Simulation summary

Task: estimate the r2SCAN result for the (302) surface of Zr5Si4 (P41212).
Answer: WF 3.86 eV

Q: What does r2SCAN give for Sc7SiS5 (Cmcm)?
A: The cell volume per atom is 18.5 Å^3/atom.

Task: estimate the r2SCAN, from the optical spectrum result for Zr8N7 (zirconium nitride) (C2/m).
Answer: ħω_p (Drude) 3.77 eV

Task: estimate the HSE06 result for CrRh3O6 (chromium rhodium oxide) (Pc).
Answer: computed direct band gap 2.89 eV

Q: What does r2SCAN, for the best-conducting or the mean polarisation give for Cu5NiGa2S8 (copper nickel gallium sulfide) (Imm2) (remark: above a zero of ε1 at 2.03 eV that is too damped to count)?
A: The lowest plasmon energy (best-conducting or mean polarization) is 18.98 eV.

Q: What does r2SCAN give for Er3Fe2C3 (erbium iron carbide) (Pnma)?
A: The ΔH_f is -0.30 eV per atom.

Q: What does r2SCAN+rVV10 give for the (221) intermetallic Nb3Ag surface (Pm-3n)?
A: The WF is 3.94 eV.

Q: What does r2SCAN give for Al2MgSiP4 (P-42m)?
A: The cell volume per atom is 20.6 Å^3/atom.